Computed values

We ran r²SCAN+rVV10 fit to orders, Monte Carlo on Cl3NaV (Pnma, #62) (transition: Néel) and found that its Néel temperature by the fit to orders is 12 K.